Calculated properties

HSE gives samarium-site zirconium in rhombohedral samarium oxyfluoride (remark: 4f levels left out) a charge-state transition level (+1/0) referenced to the VBM of 5.36 eV, a charge-state transition level (+1/0) under the CBM of 0.88 eV, a charge-state transition level (0/-1) referenced to the VBM of 5.49 eV and a charge-state transition level (0/-1) under the CBM of 0.75 eV.